[r²SCAN+rVV10] Si DB with N_2O backbonding near the Si2N2O/Si(001) interface, 3.5 Å into the amorphous Si2N2O from interface 1, total charge 0, reaction: Si• + H2O → Si-OH + H (remark: one path at one site in one model; the released atom ends up bonded, not free; not checked against measurements): initial-state energy relative to the isolated neutral dangling bond and gas-phase H2O = -0.44 eV, ETS relative to neutral DB + H2O(g) = 0.69 eV, final-state energy relative to the isolated neutral dangling bond and gas-phase H2O = -0.54 eV
[HSE06 on r²SCAN+rVV10 geometries] a free-standing (100) film of 6 cation layers cut from monoclinic (P21/c) HfO2, with 2 × (O replaced by 2 F) on each face per 27 Å² cell (remark: not checked against measurements): specific surface energy (mean of both faces, relative to the crystal and free HF and H2O at 0 K) = -0.81 J m-2, E_form referenced to monoclinic P21/c bulk and free molecular HF and H2O at 0 K = -229.6 meV per cation, formation energy of the F-substituted slab from the clean slab and HF with loss of H2O, per O replaced by 2 F (negative if favourable) = -2.235 eV, absolute difference in E_vac between the top and bottom surfaces = 0.00 eV, ionization energy shift with respect to the bare film (referenced to the bulk band edge, average of both faces) = -0.39 eV
[rev-vdW-DF2//r²SCAN+rVV10] methylated a-SiO2 slab modeling SiOCH, bearing 2.8 Si-CH3 groups and 1.4 OH groups per nm², inhibitor layer of (3-aminopropyl)triethoxysilane (bound by APTES + H* → SiC7H18NO2* + C2H6O), 1.45 nm² cell (remark: r2SCAN+rVV10 missed its lab check on layers' densities and losses; another form might fill its gaps; one patch of a glass that a learned potential made; the slab may have a lower form; this layer may not form): areal density at saturation (limit: no sites left, or further molecules bound more than 0.6 eV less strongly than the first) = 0.7 molecules per nm²
[PBE0-D3(BJ)//ωB97X-D3(BJ)] dissociative attachment process e + TiOBr → O + TiBr⁻ in the gas phase (remark: not checked against measurements): thermochemical threshold Eth(0 K) = 5.74 eV
[PBE0-D3(BJ)] gaseous [TiCl4]2: Ti-Cl bond length (central atom to ligand) = 2.166 Å, intrinsic atomic orbital charge on the central Ti = 1.17 e, net Bader charge on the Ti center = 2.07 e, spacing between the two central atoms = 4.888 Å
[HISS] interstitial H in amorphous In-Zn oxide (In:Zn = 2:1), Fermi level at the conduction band minimum, against ½H2 (remark: a learned potential made the glass; not checked against measurements): std. dev. over samples of E_f at the most stable site, charge +1 = 0.21 eV, inter-sample SD of ΔEf at the energetically preferred site in the -1 charge state (only the hydride included in the -1 state) = 0.25 eV
[PBEsol ΔSCF on r²SCAN+rVV10 geometries] bare Ru(0001), C atom (bonded to 3 H and Al, and to Ru of the surface; one of 2 alike) of intact adsorbed AlMe2Cl, coverage 0.99 per nm² (remark: its lab check passed, but had no case like this; at best metastable, as a reacted form is lower): binding energy of the C 1s photoemission line (zero at the Fermi level, calibrated using one measured line) = 283.46 eV
[a collision-limit estimate on ωB97M-V//PBE0-D3(BJ)] gas-phase reaction SbMe2(SiMe3) → SbMe2 + SiMe3 (remark: not checked against measurements): upper bound on log10(k∞/s⁻¹) at 200 °C = -9.4, upper bound on log10(k∞/s⁻¹) at 300 °C = -4.5, upper bound on log10(k∞/s⁻¹) at 400 °C = -1.1
[ωB97M-V//r²SCAN+rVV10] F2/Ge(100) adsorption system, bare p(2×2) substrate with buckled dimers, coverage 0.78 per nm², reacted: split into 2 × F (on Ge), 1 F-F bond opened (remark: the same calculation in r2SCAN+rVV10 missed its lab check): reactive adsorption energy E_ads vs. gas-phase adsorbate (more negative = stronger binding) = -7.72 eV
[transition-state theory on ωB97M(2)//ωB97M-V] the gas-phase reaction AlCl3 + H2O → AlCl2(OH) + HCl (remark: not checked against measurements; the saddle lies below the separated products; the reactants first form a complex; the barrier from the reactants' complex may be much higher): base-10 logarithm of the per-molecule reaction rate in s⁻¹ at 200 °C and p(co-reactant) = 100 Pa = 4.8, base-10 logarithm of the per-molecule reaction rate in s⁻¹ at 300 °C and p(co-reactant) = 100 Pa = 4.5, base-10 logarithm of the per-molecule reaction rate in s⁻¹ at 400 °C and p(co-reactant) = 100 Pa = 4.4
[r²SCAN-D4//ωB97X-D3(BJ)] the gas-phase dissociative ionization e⁻ + SnFCl → SnF + Cl⁺ + 2 e⁻ (remark: not checked against measurements): thermochemical threshold Eth(0 K) = 17.12 eV
[r²SCAN] GaAs in No. 216, ordered alloy with Al substituting for 1 of 8 Ga atoms, neutral Ga7AlAs8 cell of symmetry F-43m, in tension along [111], other stresses relaxed: energy relative to the unstrained structure at 1% tensile strain = 1.0 meV per atom, energy relative to the unstrained structure at 2.5% tensile strain = 6.2 meV per atom, energy relative to the unstrained structure at 5% tensile strain = 23.7 meV per atom, energy relative to the unstrained structure at 7.5% tensile strain = 51.0 meV per atom, energy relative to the unstrained structure at 10% tensile strain = 86.7 meV per atom, energy relative to the unstrained structure at 12.5% tensile strain = 128.4 meV per atom
[ωB97M(2)//PBE0-D3(BJ)] the gas-phase reaction W(CF3)Cl5 → WCl5 + CF3 (remark: spin-orbit coupling is treated only roughly): bond dissociation enthalpy at 298 K = 94.4 kJ mol⁻¹
[RPBE//r²SCAN+rVV10] Si(111) terminated with one H per outermost Si atom, etch step (*Si)3SiF + HCl(g) → (*Si)2SiClF + *SiH (HCl breaking the Si-Si back bond), 1.15 nm² cell (remark: r2SCAN+rVV10 missed its lab check on barriers): ΔE‡ relative to the adsorbed state = 2.07 eV, ETS − E_separated reactants = 2.04 eV, reverse reaction barrier = 1.58 eV
[r²SCAN] am-InGaZnO4, O atom (bonded to 2 In, 1 Ga and 1 Zn; 2.58 Å from the defect) at an O vacancy (charge +2; the missing O was bonded to 1 In, 2 Ga and 1 Zn; nearest metals Ga at 2.3 Å, In at 2.4 Å, Ga at 2.5 Å, Ga at 2.8 Å and Zn at 2.9 Å) (remark: not checked against measurements; a learned potential made the glass; without the cell's charged background, about 0.2 eV higher per unit of positive charge; with the core hole its sign may differ): initial-state contribution to the O 1s binding energy shift from the average over O atoms in the defect-free film = 0.55 eV, initial-state contribution to the O 1s binding energy shift, referenced to the same atom with no defect present = 0.75 eV
[transition-state theory on rev-vdW-DF2//r²SCAN+rVV10] Mo(110) with a terrace F density of 3.6 per nm², etch step *MoOF2 + *F → MoOF3(g) (the Mo is an adatom, and takes F from the terrace), 1.12 nm² cell (remark: not checked against measurements; the products lie above the transition state): log10 of the first-order rate constant k (s⁻¹) for crossing the barrier at 25 °C = 5.4, log10 of the first-order rate constant k (s⁻¹) for crossing the barrier at 250 °C = 8.4, log10 of the first-order rate constant k (s⁻¹) for crossing the barrier at 600 °C = 10.0
[RPBE//r²SCAN+rVV10] clean (100)-oriented TiN surface, reaction SiMe3(NEt2) → C7H18NSi* + H* (by C-H scission, with the H going to the surface's N; SiMe3(NEt2) = (diethylamino)trimethylsilane), 1.16 nm² cell (remark: r2SCAN+rVV10 missed its lab check on barriers): ΔE‡ (from the adsorbed state) = 1.53 eV, energy of the transition state with respect to the separated reactants = 2.41 eV
[transition-state theory on optB88-vdW//r²SCAN+rVV10] bare Cu(111), diethyl disulfide adsorbed, 0.88 nm² cell (remark: not checked against measurements; crowded by its periodic images): Arrhenius activation energy of molecular desorption at 250 °C = 1.10 eV, decadic logarithm of the molecular desorption rate constant in s⁻¹ at 150 °C = 3.9, decadic logarithm of the molecular desorption rate constant in s⁻¹ at 250 °C = 6.5, decadic logarithm of the molecular desorption rate constant in s⁻¹ at 350 °C = 8.2, decadic logarithm of the molecular desorption rate constant in s⁻¹ at 450 °C = 9.4
[r²SCAN-D4/SMD//B3LYP-D4] aqueous hydrolysis of the germanium model compound GeH2F-GeH3 at the Ge-Ge bond, 3 further explicit waters, in pure water, associative path (remark: this method missed its lab check; in ωB97M-V/SMD it lies below a neighboring minimum, so is no barrier from that side): Gibbs free energy of the first transition state (Ge-O bond formation and 2 H transfers) relative to the separated reactants at 25 °C = 68.5 kJ mol⁻¹, Gibbs free energy change at 25 °C from the isolated reactants to the third transition state (transfer of hydrogen) = 118.6 kJ mol⁻¹
[r²SCAN+rVV10] a free-standing (101) film of 2 cation layers cut from tetragonal (P42/nmc) ZrO2, indexed on a 3.6 × 3.6 × 5.2 Å cell, with 4 × (O replaced by 2 F) on each face per 45 Å² cell (remark: not checked against measurements; the film left that phase as it relaxed, and what it became depends on the search; the phase may yet survive in DFT): excess normal force per unit width per face along the 7.19 Å cell edge (positive in tension) = 0.41 N/m, excess stress per surface transverse to the 7.19 Å cell edge (positive values tensile) = -0.61 N/m, excess shear stress abs(σ12) per slab surface (axis 1 along the 7.19 Å lattice vector) = 0.72 N/m
[r²SCAN] an O vacancy with added F near the interface of amorphous Al2O3 on bixbyite In2O3(001), 4.7 Å into the bixbyite In2O3 from interface 1 (remark: one site in one model; shallow levels aren't counted): stable charge state across the band gap of bixbyite In2O3 = 1 e
[r²SCAN] a-In–Ga–Zn–O with cation ratio In:Ga:Zn = 2:1:2, O atom (bonded to 1 Ga and 3 Zn; 2.97 Å from the defect) at an O vacancy (charge 0; the missing O was bonded to 2 In and 2 Zn; nearest metals Zn at 1.6 Å, Zn at 1.7 Å, In at 1.9 Å, In at 2.6 Å and Ga at 3.4 Å) (remark: not checked against measurements; a learned potential made the glass; with the core hole its sign may differ): initial-state contribution to the O 1s binding energy shift from the average over O atoms in the defect-free film = 0.44 eV, initial-state contribution to the O 1s binding energy shift, referenced to the same atom with no defect present = -0.15 eV
[ωB97M-V/C-PCM//B3LYP-D4] aqueous B-N scission with HF2⁻ as the etching species (B(OH)2-NHSiH3 cluster for SiBN), 3 further explicit waters, etchant at 1 mol/L, associative path (remark: this method missed its lab check; the change with temperature is unreliable): base-10 logarithm of the per-bond Eyring rate in s⁻¹ at 80 °C and an etchant concentration of 1 mol L⁻¹ = 0.9
[r²SCAN-D4//ωB97X-D3(BJ)] gas-phase dissociative electron attachment e⁻ + Se(OEt)2 → Se(OEt)⁻ + OEt (remark: not checked against measurements; a structure keeps a stray imaginary mode): thermochemical threshold Eth(0 K) = 0.46 eV
[ωB97M-V//ωB97X-D3(BJ)] gaseous OsF6, name: osmium hexafluoride (remark: not checked against measurements; far from the other functionals): VIE = 12.74 eV, vertical detachment energy (VDE) of the anion = 6.10 eV
[r²SCAN+rVV10] bare TiSi2 (C54) (001), reaction Ru(cymene)(chd) → C16H21Ru* + H* (by C-H scission; Ru(cymene)(chd) = (1,3-cyclohexadiene)(p-cymene)ruthenium), 1.57 nm² cell (remark: the slab has a lower form): transition-state Bader charge of the reacting Ti atom = 1.40 e, transition-state Bader charge of the reacting C atom = -0.38 e, transition-state Bader charge of the reacting H atom = -0.35 e
[HSE06-D3(BJ)//r²SCAN+rVV10] amorphous Al2O3 with 7.2 OH per nm², reaction O-H* + MoCl5 → O-MoCl4* + HCl at a full inhibitor layer of methanethiol (bound by MeSH + OH* → CH3S* + H2O; 4.5 per nm²), 1.11 nm² cell (remark: not checked against measurements; one patch of a glass that a learned potential made; the slab has a lower form): energy of the transition state with respect to the separated reactants = 0.52 eV, ΔE‡ (from the adsorbed state) = 2.19 eV, ΔE‡ shift of the TS level by the inhibitor (inhibited − uninhibited, best site on each) = 1.97 eV, final-state energy with products adsorbed, relative to reactants at infinite separation = -1.04 eV, energy of the separated products relative to the separated reactants = -0.64 eV
[PBE0-D3(BJ)] gaseous NCl2: N-Cl bond length (central atom to ligand) = 1.685 Å, intrinsic atomic orbital charge on the central N = -0.32 e, net Bader charge on the N center = -0.24 e
[harmonic transition-state theory on r²SCAN+rVV10//rev-vdW-DF2] the reaction Al(CH3CH(CH2)CH3)Cl2* → AlCl2* + CH3CH(CH2)CH3* on Al/Co-terminated CoAl(110) (remark: the same calculation in rev-vdW-DF2 missed its lab check on barriers; no saddle, as the path falls straight to the products; the slab's lower magnetic state isn't used): log10 of the forward rate constant in s⁻¹ at 200 °C = 12.2, log10 of the forward rate constant in s⁻¹ at 300 °C = 12.2, log10 of the forward rate constant in s⁻¹ at 400 °C = 12.3, log10 of the reverse rate constant in s⁻¹ at 300 °C, per site at unit coverages = 7.7, base-10 logarithm of the reactive sticking coefficient at 300 °C = 0.0
[ωB97X-D3(BJ)] gaseous ZnMe(NHtBu)⁺, doublet, cation of: (tert-butylamido)(methyl)zinc: charge on the Zn atom from Hirshfeld population analysis (HPA) = 0.62 e, net Hirshfeld charge on the Me ligand = -0.09 e, Hirshfeld charge on the tert-butylamido ligand = 0.47 e, net Hirshfeld spin population at the Zn site = 0.05, Hirshfeld spin population on CH₃ = -0.01, Hirshfeld spin population on the tert-butylamido ligand = 0.96
[rev-vdW-DF2 on r²SCAN+rVV10 geometries] one Sn atom on free-standing monolayer 1H-MoS2 with Nb in place of one Mo (remark: not checked against measurements): penetration barrier through the sheet from the landing site = 6.75 eV
[rev-vdW-DF2] Ir (single atom) / free-standing pristine 1L 1H-TaS2, at its deepest site: Hirshfeld-partitioned spin magnetization on Ir = 0.00 μB, spin moment of the whole cell (N↑ − N↓) = 0 μB